First-principles data

formula	symmetry	case	functional	result
InGaSSe	P-6m2	-	SevenNet-0+D3(BJ) (machine-learned potential)	lowest optical phonon at the zone centre (negative if imaginary) 17.95 cm⁻¹
ordered PdNi<sub>3</sub>Ge<sub>0.5</sub>Si<sub>3.5</sub>	Pm	-2.25% uniaxial strain along [010]	PBEsol	density of states within about 0.4 eV of the Fermi level 0.294 states/eV per atom; uniaxial stress, positive in tension -1.014 GPa